When the reaction GeH3CH3(g) → GeH2CH3* + H* (dissociative adsorption) at neighbouring atoms of two dimers in one row (bare Si and bare Si) on clean (001) surface of silicon with 2×1 periodicity (2.36 nm² cell) is calculated with transition-state theory on r²SCAN+rVV10 (remark: this method missed its lab check on barriers), the log10 of the rate constant of crossing the barrier in s⁻¹ (from the adsorbed state, 800 °C) is 10.9 and the log10 of the rate constant of crossing the barrier in s⁻¹ (from the adsorbed state, 1000 °C) is 11.1. When the reaction O-SiH2(NEt2)* → O-SiH3* + EtN=CHMe (β-hydride elimination; following O-H* + SiH2(NEt2)2 → O-SiH2(NEt2)* + HNEt2; the grafted Si is bonded to one O of the surface) on α-cristobalite SiO2(101) with 4.9 Q3 silanols (single Si-OH) per nm² (1.63 nm² cell) is calculated with transition-state theory on HSE06-D3(BJ)//r²SCAN+rVV10 (remark: not checked against measurements; a lower path may exist), the log10 of the rate constant of crossing the barrier in s⁻¹ (100 °C) is -23.5, the log10 of the rate constant of crossing the barrier in s⁻¹ (200 °C) is -15.9, the log10 of the rate constant of crossing the barrier in s⁻¹ (300 °C) is -10.9 and the log10 of the rate constant of crossing the barrier in s⁻¹ (400 °C) is -7.4.